Calculated properties

Q: What does r2SCAN give for FrAlS2 in C2/c (remark: without LO-TO splitting)?
A: The top optical phonon is 523 cm-1.

Q: What does SevenNet-l3i5 (machine-learned potential) give for TaAl2Cu in P4/mmm (remark: without LO-TO splitting)?
A: The top optical phonon is 366 cm-1.